Formula  Case  Method  Remark  Result
aqueous cleavage of the Si-F bond of Si(OH)3-F by water (helped by NH4⁺)  with 3 extra explicit water molecules and 1 M etchant, via an associative route  ωB97M-V/C-PCM//B3LYP-D4  this method missed its lab check; the change with temperature is unreliable  log10 of the Eyring rate per bond in s⁻¹ (80 °C, 1 mol/L of etchant) -1.5
wet-etch reaction in which HF in water breaks the Si-Si bond of silicon modeled as a Si(OH)$_{3}$-SiH$_{3}$ cluster  1 further explicit water, etchant at 1 mol/L, associative path  PBE0-D3(BJ)/SMD//B3LYP-D4  this method missed its lab check; the change with temperature is unreliable  log10 of the Eyring rate per bond in s⁻¹ (80 °C, 1 mol/L of etchant) -3.0
Si–H bond scission by OH⁻(aq) in the SiGe model cluster Si(GeH$_{3}$)$_{3}$–H  with 3 extra explicit water molecules and 1 M etchant, via an associative route  r2SCAN-D4/SMD//B3LYP-D4  this method missed its lab check; the change with temperature is unreliable  log10 of the Eyring rate per bond in s⁻¹ (80 °C, 1 mol/L of etchant) 0.2
aqueous cleavage of the Si-O bond of SiH2(SiH3)-OH (a cluster model of silicon) by HF2⁻  with 3 extra explicit water molecules and 1 M etchant, via an associative route  LC-ωPBE-D3(BJ)/SMD//B3LYP-D4  this method missed its lab check; the change with temperature is unreliable  log10 of the Eyring rate per bond in s⁻¹ (80 °C, 1 mol/L of etchant) 2.3
Si-O bond breaking by H2O in the water-solvated Si(OH)F$_{2}$-OSiH$_{3}$ cluster model of SiO$_{2}$  associative route in pure H₂O, 3 explicit waters in addition to the reactants  DLPNO-CCSD(T)/CBS//B3LYP-D4 plus ωB97M-V/SMD solvation  this method missed its lab check; the change with temperature is unreliable  log10 of the Eyring rate per bond in s⁻¹ (80 °C, in pure water) 4.0; log10 of the Eyring rate per bond in s⁻¹ (160 °C, in pure water) 3.9
aqueous cleavage of the Sn-O bond of Sn(CH3)(OH)2-OSn(OH)2CH3 (a cluster model of a tin-oxo resist) by HF with H3O⁺  1 M pre-complexed etchant, +3 explicit H2O, new metal-ligand bond forms first  PBE0-D3(BJ)/SMD//B3LYP-D4  this method missed its lab check; the change with temperature is unreliable; the metal has fewer neighbors than in many solids, so may react far more easily than its film; the metal may hold too few waters; ωB97M-V's barriers on metals are below measured ones; forms with a further bridge, which can be much lower, were left out  log10 of the Eyring rate per bond in s⁻¹ (80 °C, 1 mol/L of preassociated etchant) 7.0
WO$_{2}$(OH)-OWO$_{2}$OH + NH$_{2}$OH(aq) (W–O cleavage, attack via the etchant's O, WO$_{3}$ cluster model)  3 added explicit waters, c(etchant) = 1 mol/L, via initial addition of the new group to the metal  r2SCAN-D4/SMD//B3LYP-D4  this method missed its lab check; the change with temperature is unreliable; rough, as its top isn't a saddle; B3LYP-D4 and ωB97M-V disagree, so the saddle may be misplaced; the metal has fewer neighbors than in many solids, so may react far more easily than its film; the metal may hold too few waters; ωB97M-V's barriers on metals are below measured ones; forms with a further bridge, which can be much lower, were left out  log10 of the Eyring rate per bond in s⁻¹ (80 °C, 1 mol/L of etchant) 4.6
Zn–O bond scission in Zn(OH)(H$_{2}$O)$_{2}$–OIn(OH)$_{2}$(H$_{2}$O) by the OH⁻ ion in water (cluster model of In-, Ga-, Zn- or Sn-based oxides like IGZO or ITO)  hydrolysis in 1 M etchant with 3 extra explicit solvent waters  PBE0-D3(BJ)/SMD//B3LYP-D4  this method missed its lab check; the change with temperature is unreliable; the metal has fewer neighbors than in many solids, so may react far more easily than its film; the metal may hold too few waters; ωB97M-V's barriers on metals are below measured ones; forms with a further bridge, which can be much lower, were left out  log10 of the Eyring rate per bond in s⁻¹ (80 °C, 1 mol/L of etchant) 6.1